Calculated properties

PbGe7 in P3m1 by GGA-PBE => electronic DOS in a window of about ±0.2 eV centered on the Fermi energy 0.143 states/eV per atom